Simulation summary

Task: estimate the DFT (r2SCAN) result for Ga2Hf5N3 in R-3m, #166.
Answer: bare conduction-electron plasma energy Ep 3.37 eV, minimum unscreened plasma energy over polarizations 3.01 eV, lowest plasmon energy ħω_pl 15.77 eV, total solar absorptance of an opaque surface 42 %, light transmittance τv of a 10 nm layer 17 % and hyperbolic window width 0.00 eV

Task: estimate the DFT (r2SCAN) result for MgHf3Zn4 in Pmmm (remark: metallic, and in good metals electrons carry most of the heat).
Answer: Pugh's ratio B/G 2.43, longitudinal sound velocity 4.12 km/s, S-wave velocity VS 2.12 km/s, mean acoustic wave velocity 2.38 km/s, TD 272 K and minimum lattice thermal conductivity κ_min 0.69 W m-1 K-1

Q: What does DFT (r2SCAN) give for C2CoPr in Cc, #9?
A: The Pr 5d partial density of states at the Fermi level per eV per Pr atom is 0.13, the Co 3d partial density of states at the Fermi level per eV per Co atom is 0.35 and the C 2p partial density of states at the Fermi level per eV per C atom is 0.057.

Task: estimate the DFT (r2SCAN) result for InMg2Pd5 in Pbam, #55.
Answer: Pd 4d partial density of states at the Fermi level per eV per Pd atom 0.12, In 5s partial density of states at the Fermi level per eV per In atom 0.041 and In 5p partial density of states at the Fermi level per eV per In atom 0.39

Task: estimate the r2SCAN+rVV10 result for La2Pd2Se in R-3m, #166.
Answer: total solar absorptance of an opaque surface 56 %, light transmittance τv of a 10 nm layer 41 %, hyperbolic window width 0.00 eV and mean ε2 over 800–2500 nm (interband only, no Drude term) 19

Task: estimate the hybrid DFT (HSE06) result for CoNp2RbS4 in Cmcm, #63.
Answer: calculated direct gap Eg^dir 0.14 eV

Q: What does DFT (r2SCAN) give for Y8NSe3S3 in R-3m?
A: The imaginary part of the interband dielectric function at 0.5 eV is 51, the imaginary part of the interband dielectric function at 0.75 eV is 50, the imaginary part of the interband dielectric function at 1 eV is 30, the imaginary part of the interband dielectric function at 1.25 eV is 23, the imaginary part of the interband dielectric function at 1.5 eV is 18 and the imaginary part of the interband dielectric function at 2 eV is 9.3.

Q: What does r2SCAN+rVV10 give for AuMgRbTe2 in Cmme, #67?
A: The first-neighbor distance r(Au–Te) is 2.59 angstrom, the first-neighbor distance r(Mg–Te) is 2.82 angstrom and the first-neighbor distance r(Rb–Te) is 3.80 angstrom.